First-principles data

According to HISS, H interstitial in amorphous Ga₂O₃ (realization no. 5 of the 180-atom cell, electron chemical potential at the CBM, atomic reference ½H₂) (remark: a learned potential made the glass; the activation energy is too high, to judge by measurements) has an E_f + Em (lowest formation energy, long-range migration barrier), q = +1 of 1.53 eV. According to HISS, H_i in a-InGaSnZnO (In:Ga:Sn:Zn = 2:1:1:2) (realization no. 2 of the 145-atom cell, electron chemical potential at the CBM, atomic reference ½H₂) (remark: a learned potential made the glass; the activation energy is too high, to judge by measurements on In-Ga-Zn oxides) has an E_f + Em (lowest formation energy, long-range migration barrier), q = +1 of 0.62 eV.